the TiGe2/β-Ga2O3(001) interface was studied in r2SCAN with HSE06 band edges (remark: this method failed its lab check), where its n-type Schottky barrier height equals 0.05 eV and its p-type Schottky barrier height equals 4.13 eV. Within r2SCAN+rVV10 with HSE06 band edges, Fm-3m TaC(100) on P21/m ZrSe3(001) (remark: this method failed a lab check: a barrier's change between two metals on one substrate) is found to have an n-type Schottky barrier height of 0.36 eV and a p-type Schottky barrier height of 0.58 eV. Within r2SCAN with HSE06 band edges, the Lu3Si5/Si(110) interface, with interfacial As (remark: this method failed its lab check) is found to have an n-type Schottky barrier height of 0.37 eV and a p-type Schottky barrier height of 0.75 eV. cubic ScSe(100) on tetragonal InGaSb2(001) [zincblende (100)] was studied in r2SCAN+rVV10 with HSE06 band edges (remark: this method failed a lab check: a barrier's change between two metals on one substrate), where its n-type Schottky barrier height equals -0.03 eV and its p-type Schottky barrier height equals 0.15 eV. Within r2SCAN+rVV10 with HSE06 band edges, cubic TiC(100) on trigonal Ge2Sb2Te5(0001) (remark: this method failed a lab check: a barrier's change between two metals on one substrate) is found to have an n-type Schottky barrier height of 0.16 eV and a p-type Schottky barrier height of 0.17 eV. Within r2SCAN+rVV10 with HSE06 band edges, Rh(001) on Al2O3(01−12) (corundum structure) is found to have an n-type Schottky barrier height of 4.47 eV. the Pd2Ga/AlGaN2(000-1) interface was studied in r2SCAN with HSE06 band edges (remark: this method failed its lab check), where its n-type Schottky barrier height equals 3.01 eV and its p-type Schottky barrier height equals 1.18 eV. PtSi on GaN(10-10) was studied in r2SCAN with HSE06 band edges (remark: this method failed its lab check), where its n-type Schottky barrier height equals 0.86 eV and its p-type Schottky barrier height equals 2.29 eV. In the lab, PtSi on GaN shows a Schottky barrier for electrons of 0.8 eV (approximate value). Within r2SCAN+rVV10 with HSE06 band edges, tetragonal ZrSiSe(001) on orthorhombic ScAlN2(010) [wurtzite (10-10)] (remark: this method failed a lab check: a barrier's change between two metals on one substrate) is found to have an n-type Schottky barrier height of 3.37 eV and a p-type Schottky barrier height of 0.84 eV. Within DFT-HSE06, Si(001)/NiSi(001) heterointerface with Se atoms occupying Si sites (1.12×10¹⁴ atoms/cm²) (remark: a nearly equal site gives another shift; an idealized interface; the same calculation in r2SCAN failed its lab check) is found to have an n-type SBH of 0.74 eV and a hole Schottky barrier height of 0.41 eV. Gd3Si5 on GaN(000-1) was studied in r2SCAN with HSE06 band edges (remark: this method failed its lab check; 4f levels left out), where its n-type Schottky barrier height equals 0.52 eV and its p-type Schottky barrier height equals 2.63 eV. Within r2SCAN+rVV10 with HSE06 band edges, a film of Pd(001) on litharge-structured SnO(001) is found to have an n-type Schottky barrier height of 0.15 eV.